Calculated properties

bare Pt(111), reaction [C4H9S]* + HfCl4 → Cl* + [C4H9S]HfCl3 at a full inhibitor layer of butanethiol (bound by BuSH → C4H9S* + ½ H2; 5.4 per nm²), 1.67 nm² cell, gas at 10 Pa | transition-state theory on rev-vdW-DF2//r2SCAN+rVV10 (remark: not checked against measurements; from a constrained structure, not a true saddle; the products lie above the transition state; the separated products may be too high; with estimated vibrations) | lg(r_net / s⁻¹) per site, competing pathways excluded, T = 150 °C: -20.6 | lg(r_net / s⁻¹) per site, competing pathways excluded, T = 250 °C: -16.7 | lg(r_net / s⁻¹) per site, competing pathways excluded, T = 350 °C: -14.1
D022 TaPd3, crystal structure from r2SCAN | PBEsol + Boltzmann transport with a constant mean free path (remark: the same calculation in r2SCAN missed its lab check) | normal Hall coefficient at 295 K (low field along a, negative for n-type conduction): 2.00 ×10⁻¹⁰ m³/C | ordinary part of the weak-field Hall coefficient at 295 K for H//c (RH < 0 if electron-like): 1.65 ×10⁻¹⁰ m³/C | ordinary Hall coefficient R0 in the weak-field limit at 295 K, averaged over directions (negative for electron-like carriers): 1.88 ×10⁻¹⁰ m³/C
bare TiN(100), reaction [C2H3O2]* + Zr(NMe2)4 → NMe2* + [C2H3O2]Zr(NMe2)3* (Zr(NMe2)4 = tetrakis(dimethylamido)zirconium) at a full inhibitor layer of acetic acid (bound by AcOH → C2H3O2* + ½ H2; 5.6 per nm²), less one molecule per cell,, 1.78 nm² cell | rev-vdW-DF2//r2SCAN+rVV10 (remark: not checked against measurements; the top may be a constrained point on the way into the layer) | TS energy relative to separated reactants: -0.20 eV
low-density amorphous structure of InGaZnO4 at 4.75 grams per cubic centimetre, O atom (bonded to 1 In, 1 Ga and 2 Zn; 3.31 Å from the defect) at interstitial H (charge -1; as H on metal; nearest metals Ga at 1.7 Å, In at 2.0 Å, In at 2.4 Å, In at 3.2 Å and Ga at 3.4 Å) | r2SCAN meta-GGA (remark: such values missed their lab check; a learned potential made the glass; usually not the lowest form at this charge) | ¹⁷O quadrupole coupling C_Q (eQV_zz/h): -2.31 MHz | EFG asymmetry parameter η: 0.83
amorphous indium gallium zinc oxide with an atomic ratio of In:Ga:Zn = 1:4:1, O atom (bonded to 1 In and 2 Ga; 3.08 Å from the defect) at interstitial H (charge +1; as a hydroxyl; nearest metals Ga at 2.3 Å, Zn at 2.5 Å, Ga at 2.5 Å, Ga at 2.5 Å and Zn at 2.8 Å) | LAK on r2SCAN geometries (remark: such values missed their lab check; a learned potential made the glass) | ¹⁷O quadrupole coupling C_Q (eQV_zz/h): 4.82 MHz
the gas-phase protolysis IrCp(CO)2 + CH3OH → Ir(CH3O)(CO)2 + CpH | PW6B95-D3(BJ)//ωB97X-D3(BJ) (remark: the same calculation in ωB97M-V missed its lab check on activation energies; the saddle lies below the separated products) | enthalpic barrier at 298 K from infinitely separated reactants along the singlet reaction path: 101.0 kJ mol⁻¹
bare m-HfO2(-111) surface, surface O atom (bonded to 2 Hf, and to C of the adsorbate; level with the adsorbate-free surface's top heavy atom) beside intact adsorbed HCOOH, at a coverage of 0.76/nm² | r2SCAN on r2SCAN+rVV10 geometries (remark: at best metastable, as a reacted form is lower) | Bader effective charge of oxygen in the ground state: -1.26 e | final-state Bader charge of O, including the core-hole charge: -0.74 e
bare tungsten(110), full inhibitor layer of pyrrole (bound by pyrrole → C4H4N* + ½ H2), 4.7 molecules per nm² in a 1.48 nm² surface cell | rev-vdW-DF2//r2SCAN+rVV10 (remark: r2SCAN+rVV10 missed its lab check on layers' densities and losses; the full layer is unfavourable at 200 °C and 100 Pa) | total reaction energy of the layer divided by its number of molecules: -1.17 eV | reaction energy for re-adsorption of the most weakly bound molecule: -0.31 eV
gas-phase reaction SiH3OCH3 → SiH2OCH3 + H | rev-vdW-DF2//PBE0-D3(BJ) (remark: not checked against measurements) | ΔHr(T = 298 K): 373.7 kJ mol⁻¹
atomic Cl adlayer on Si-terminated tetragonal WSi2(112), surface cell area 1.24 nm² | RPBE//rev-vdW-DF2 (remark: not checked against measurements; the surface itself rearranges; may be far too high, as forms that rebuild the surface were set aside) | average formation energy per adsorbate with respect to Cl2 gas, 12.9 adsorbates/nm²: -1.00 eV | average formation energy per adsorbate with respect to Cl2 gas, 14.5 adsorbates/nm²: -0.32 eV
gas-phase reaction CH2Br2 → CHBr2 + H | PBE0-D3(BJ) | BDE_298: 389.9 kJ mol⁻¹ | molar reaction entropy Δ_rS_m at 298 K and 1 bar: 126 J/(mol K)
one Re atom on free-standing monolayer 1H-TaS2 with two S vacancies, one in each face and as close as they can be, where it lands | rev-vdW-DF2 | Bader charge on the Re atom: -0.62 e | Re magnetic moment (Hirshfeld): 0.00 μ_B | total spin magnetic moment: 0 μ_B | shortest Re–Ta interatomic distance: 2.44 Å
F-terminated Si(100)-(2×1), one F per dimer atom, etch step F2(g) → F (on a further Si and a further Si) + F (on a further Si), with the surface's Si-Si parted (the first reaction of F2 near the Si-Si back bond of (*Si)SiF3; once the site has reacted with 2 F2; Ge in place of one of the site's Si neighbours), 1.18 nm² surface cell | r2SCAN+rVV10 (remark: a ligand bridges two atoms, which the equation doesn't show) | ZPE(product) − ZPE(separated reactants): 0.06 eV
O_i at the asymmetric 70° GB (10 -6 -4 1)/(8 -6 -2 -9), hcp Ru, stability rank 56 (of 137 sites, from the most stable down) by ML interatomic potential, 0.99 solute atoms per nm² of area | r2SCAN + Landauer transport (remark: this method missed its lab check on pure metals' clean boundaries) | additional specific resistance due to the solute: 0.133 fΩ m² | areal resistance: 0.893 fΩ m² | ⟨R⟩ for electrons impinging from the (10 -6 -4 1) grain: 55.8 % | ⟨R⟩ for electrons impinging from the (8 -6 -2 -9) grain: 61.1 % | conductance per area from the Landauer formula: 0.6551 ×10¹⁵ S/m²
amorphous indium gallium zinc oxide with an atomic ratio of In:Ga:Zn = 1:3:6, O atom (bonded to 1 In and 2 Zn; 2.82 Å from the defect) at interstitial H (charge -1; as H on metal; nearest metals Zn at 1.6 Å, Zn at 1.7 Å, Ga at 2.3 Å, Zn at 2.8 Å and In at 3.1 Å) | r2SCAN meta-GGA (remark: such values missed their lab check; a learned potential made the glass; usually not the lowest form at this charge) | ¹⁷O quadrupole coupling C_Q (eQV_zz/h): 3.99 MHz | EFG asymmetry parameter η: 0.13
monoclinic Ga2O3, complex of a H interstitial defect and interstitial O, charge +1, at a 3-fold site of O, C1 symmetry, local vibrational mode: the 4th highest of 4, a bend or wag of H across its bond to O | r2SCAN meta-GGA | kinetic energy distribution (KED) fraction for the H atom in the defect: 0.83 | squared amplitude of the normalised mass-weighted eigenvector on one O atom at a distance of 1.01 Å from the defect H: 0.10 | kinetic energy distribution (KED) fraction for the O atom in the defect: 0.02
B-Nb2O5 (space group C2/c, #15), Ga substituting for Nb | DD-RSH-CAM | ZPL energy for electron capture by the -1 charge state: 2.76 eV | lattice relaxation energy for electron capture by the -1 charge state: 1.91 eV | average vibrational quantum for electron capture by a centre of charge -1: 49 meV | lower bound on the Huang–Rhys factor S for electron capture in charge state -1: 39.0 | classical barrier height Eb for radiationless electron capture at defect charge -1: 0.10 eV | PL peak position for radiative electron capture by the -1 charge state: 0.85 eV
SiO2 (amorphous), reaction Si-O + H2O → Si-OH + H-O of one molecule with one Si-O bond, single reaction site picked for a low TS: breaking bond 1.61 Å, first shell of attacked Si 4 O, first shell of leaving O 2 Si, angle at leaving atom 132° | PBE0-D3(BJ) on r2SCAN+rVV10 geometries (remark: a learned potential made the glass) | calculated band gap at Γ of the host cell before the molecule is added: 8.30 eV | calculated Eg(Γ) of the cell in the reactant complex: 7.52 eV | calculated product-state energy gap of the cell at the Gamma point: 8.20 eV
Mo1 Si2 (space group I4/mmm, #139), freestanding 0.59 nm (101) film, 6-atomic-layer slab, Si-terminated on both sides, unrelaxed spacing of 0.99 Å to the subsurface Mo layer | RPBE on rescaled r2SCAN geometries (remark: this method missed its lab check on elements' work functions) | Φ: 4.83 eV
a-Al2O3 slab with 7.2 surface OH per nm², bis(cyclopentadienyl)dihydridomolybdenum adsorbed on a full inhibitor layer of acetylacetone (enol) (bound by Hacac + OH* → C5H7O2* + H2O; 3.6 per nm²), less one molecule per cell,, 1.11 nm² supercell | transition-state theory on optB88-vdW//r2SCAN+rVV10 (remark: not checked against measurements; one patch of a glass that a learned potential made; the slab has a lower form; with estimated vibrations) | kB T² d ln k_des/dT for molecular desorption at 250 °C: 0.72 eV | common logarithm of k_des in s⁻¹ for the molecularly adsorbed species leaving intact at 150 °C: 8.5 | common logarithm of k_des in s⁻¹ for the molecularly adsorbed species leaving intact at 250 °C: 10.1 | common logarithm of k_des in s⁻¹ for the molecularly adsorbed species leaving intact at 350 °C: 11.2
Al1 Ru1 (space group Pm-3m, #221), under (001)[100] shear, all other stress components relaxed | r2SCAN meta-GGA (remark: this method missed its lab check; in r2SCAN an instability sets in before the peak) | ideal shear strength τ_max (first peak of true stress vs. strain): 23.7 GPa | ideal-strength-to-shear-modulus ratio: 0.177
the reaction SiH3SiHSiH3* → SiH3SiH* + SiH3* on Si-terminated Mo3Si(110) | optB88-vdW//rev-vdW-DF2 (remark: the same calculation in rev-vdW-DF2 missed its lab check; an adsorbate has partly split) | Ea from the adsorbed reactant: 0.39 eV
La1 Pd2 Si2 (space group I4/mmm, #139) | RPBE + Boltzmann transport (remark: the same calculation in r2SCAN missed its lab check) | EMFP at 295 K, ∥ a (ρλ product / phonon-limited resistivity): 5.86 nm | electron mean free path λ along c at 295 K, from the ρλ product and the phonon-limited resistivity: 7.77 nm | λe along a (current-weighted, T = 295 K): 6.87 nm | λe along c (current-weighted, T = 295 K): 8.40 nm
Co1 P1 Pd1 (space group P4/nmm, #129), crystal structure from r2SCAN | r2SCAN + Boltzmann transport with a constant relaxation time (remark: this method missed its lab check on Hall coefficients for a constant mean free path; the mean Hall coefficient's sign depends on the scattering that is assumed) | normal Hall coefficient at 295 K (low field along a, negative for n-type conduction): 6.79 ×10⁻¹⁰ m³/C | ordinary part of the weak-field Hall coefficient at 295 K for H//c (RH < 0 if electron-like): -2.63 ×10⁻¹⁰ m³/C | ordinary Hall coefficient R0 in the weak-field limit at 295 K, averaged over directions (negative for electron-like carriers): 3.65 ×10⁻¹⁰ m³/C